In2Cr3O12 in Pbcn
functional: r2SCAN
average volume per atom: 16.3 A^3/atom